Computed values

With ωB97X-D3(BJ), we obtain for gaseous Cr(PF3)2 (name: bis(trifluorophosphine)chromium) a center–ligand internuclear distance R(Cr–P) of 2.259 Å and a P–Cr–P angle of 90 degrees.